Calculated properties

| compound | space group | system | functional | remark | result |
|---|---|---|---|---|---|
| tetragonal IrNiIn4 | P4/mmm | - | LDA | - | DOS near EF (about ±0.2 eV) 0.473 states/eV per atom |
| Ta2Si | I4/mcm | -1.2% biaxial strain in the (110) plane | OFR2 | - | DOS near EF (about ±0.2 eV) 0.534 states/eV per atom; elastic strain energy 6.524 meV atom⁻¹; mean in-plane normal stress in the tension-positive convention -5.455 GPa |
| orthorhombic CaPtGe | Imm2 | at 4.5 GPa | HSEsol | - | DOS near EF (about ±0.2 eV) 0.291 states/eV per atom |
| orthorhombic ZrPb2 | Cmcm | - | HSE06 | - | DOS near EF (about ±0.2 eV) 0.290 states/eV per atom |
| rhombohedral Ba2AuCu | R3m | - | TM | - | DOS near EF (about ±0.2 eV) 0.706 states/eV per atom; ⟨vF⟩ 3.366 10⁵ m/s |
| trigonal NbTaS3Se | P3m1 | - | r2SCAN-L | - | DOS near EF (about ±0.2 eV) 0.604 states/eV per atom |
| orthorhombic La2PdIrMg4 | Amm2 | on the lattice of La2PdIrIn4 | PBEsol | - | DOS near EF (about ±0.2 eV) 0.681 states/eV per atom |
| A15 Ta3Au | Pm-3n | - | r2SCAN+SOC | - | DOS near EF (about ±0.2 eV) 1.288 states/eV per atom |
| trigonal YScAu2Ge2 | P3m1 | +1.6% biaxial strain in the (0001) plane, other dimensions held | rev-vdW-DF2 | doubtful: the average over energy may be far from the value at the Fermi level itself, and can even change the other way | DOS near EF (about ±0.2 eV) 0.264 states/eV per atom |
| Sn4PbGeSi2 | Cm | - | PBEsol | - | DOS near EF (about ±0.2 eV) 0.122 states/eV per atom |
| TaCo2B2 | I4/mmm | -0.75% biaxial strain in the (110) plane | LDA | - | DOS near EF (about ±0.2 eV) 0.576 states/eV per atom |
| YZrSnC | P-3m1 | on the lattice of ScZrSnC | LDA | - | DOS near EF (about ±0.2 eV) 0.348 states/eV per atom |